Calculated properties

CdHgS2 (Pna21), (100) surface, 3.6 Å film | PBEsol | ionization potential (IP): 5.54 eV
Zn2GeSi2O8 (C2/m), neutral Si-on-Zn antisite, 39-atom cell | SOGGA11-X (remark: doubtful) | calculated largest spacing between adjacent energy levels near the Fermi level: 4.022 eV
Mn5Si3-type Zr5Si3 (P6_3/mcm, hexagonal), bismuth at the zirconium position (8-fold site), 1 out of 20 | r²SCAN+SOC | mean density of states in a window of roughly ±0.4 eV centred on E_F: 0.530 states/eV per atom
Sc5GeS4 (I4/m), (100) surface, 8.2 Å film | WC | vacuum work function: 3.19 eV
Ti2TaMn (P4/mmm, tetragonal), molybdenum at the titanium position, 1 out of 16 | r2SCAN | substitution energy E_sub: 0.13 eV
WMo7 (R-3m, rhombohedral), neutral molybdenum vacancy (site 1 of 3), 32-atom cell, Mo-rich growth conditions | PBEsol | defect formation energy: 3.01 eV
InAl2P3(010) (Cc, monoclinic), 17.8-Å-thick slab | HSE06 | ⟨d_NN⟩: 2.381 Å | extent of the slab's atomic coordinates along the surface normal: 16.21 Å | smallest interatomic separation: 2.306 Å
BaMgZn2Al2 (P-3m1), neutral Mg vacancy, 24-atom cell, from the pure elements | r²SCAN+D3(BJ)+SOC (remark: doubtful) | defect formation energy: 1.10 eV
C14 Laves phase Mg2Cu3Si | HSE06 (remark: doubtful: it includes the strain energy of another functional's geometry) | enthalpy of formation: -0.24 eV atom⁻¹
La3PdCu3 (Imm2, orthorhombic), neutral copper-on-lanthanum antisite (12-fold site), cell size N_atoms = 35 | vdW-DF3-opt2 | mean density of states in a window of roughly ±0.4 eV centred on E_F: 0.792 states/eV per atom
KBaSb (P6_3/mmc, hexagonal) | PET-OMAD-S (machine-learned potential) | enthalpy of formation: -0.82 eV atom⁻¹
epsilon-indium(II) selenide (P-6m2, hexagonal), boron at the selenium position (site 2 of 2), 1 out of 16 | optB86b-vdW | cell spin magnetic moment: 0.997 μ_B | highest spin moment of any atom: 0.204 μ_B